First-principles data

With GGA-PBE, we obtain for VAlN2H (space group P-6m2) (+2% (0001) biaxial strain) a density of states within about 0.2 eV of the Fermi level of 0.187 states/eV per atom, a spin polarisation near the Fermi level of -26.29 % and a largest spin moment on one atom of 1.002 μB.
With GGA-PBE, we obtain for NbTi3Si4 (space group Pmmm) a density of states within about 0.2 eV of the Fermi level of 0.614 states/eV per atom.
With GGA-PBEsol, we obtain for RuNbO4 (space group Cmmm) a density of states within about 0.2 eV of the Fermi level of 0.655 states/eV per atom.
With rSCAN, we obtain for TaGe (space group F-43m) a density of states within about 0.2 eV of the Fermi level of 0.709 states/eV per atom and a mean Fermi velocity of 4.202 10⁵ m/s.
Calculations on VC (space group P-6m2) with GGA-PBE yield a density of states within about 0.2 eV of the Fermi level of 0.730 states/eV per atom, a mean Fermi velocity of 2.739 10⁵ m/s, a spin polarisation near the Fermi level of -10.67 % and a largest spin moment on one atom of 0.501 μB.
With WC, we obtain for a free-standing 2D crystal of FePTe3 (+1% in-plane uniaxial strain perpendicular to the shortest lattice vector) a density of states within about 0.2 eV of the Fermi level of 0.742 states/eV per atom, an energy relative to the unstrained cell of 0.562 meV/atom and a uniaxial stress, positive in tension of 0.472 N/m.
Calculations on a free-standing 2D crystal of MoNbS3Se (uniaxial ε = +1.5% along the shortest lattice translation) with GGA-PBEsol yield a density of states within about 0.2 eV of the Fermi level of 0.455 states/eV per atom.
Calculations on GaAuScHf (space group F-43m) with r²SCAN yield a density of states within about 0.2 eV of the Fermi level of 1.165 states/eV per atom and a mean Fermi velocity of 2.334 10⁵ m/s.
With rev-vdW-DF2, we obtain for SrHfPt2Ga2 (space group Imm2) (at 0.5 GPa) a density of states within about 0.2 eV of the Fermi level of 0.571 states/eV per atom.
With optB88-vdW, we obtain for WLa2S6 (space group R-3) (external pressure of 1.5 GPa) (remark: doubtful) a density of states within about 0.2 eV of the Fermi level of 0.158 states/eV per atom.
Calculations on Al2Mo3Nb3 (space group R32) (+2% equibiaxial strain in (0001), other strain components zero) with rSCAN yield a density of states within about 0.2 eV of the Fermi level of 0.913 states/eV per atom.
Calculations on PtIrTi2Si4 (space group Pm) (shear strain of +2.25% between the [010] and [100] directions) with vdW-DF-C09 yield a density of states within about 0.2 eV of the Fermi level of 0.442 states/eV per atom.
Calculations on MoW2Ta2N5 (space group P3m1) (+2.4% equibiaxial strain in (0001), other strain components zero) with GGA-PBEsol (remark: doubtful: the k-mesh, or the interpolation on it, may be too coarse) yield a density of states within about 0.2 eV of the Fermi level of 0.419 states/eV per atom.
With LDA+SOC, we obtain for CuPt-ordered InAs0.5Sb0.5 (remark: doubtful) a density of states within about 0.2 eV of the Fermi level of 0.044 states/eV per atom.
Calculations on alpha-Ti (space group P63/mmc) (-2.4% (0001) biaxial strain) with r²SCAN yield a density of states within about 0.2 eV of the Fermi level of 0.881 states/eV per atom, a mean Fermi velocity of 3.088 10⁵ m/s, an energy relative to the unstrained cell of 14.60 meV/atom and a mean in-plane stress, positive in tension of -5.692 GPa.
With GGA-PBE, we obtain for VTaS5 (space group Pm) (external pressure of 6 GPa) a density of states within about 0.2 eV of the Fermi level of 0.388 states/eV per atom.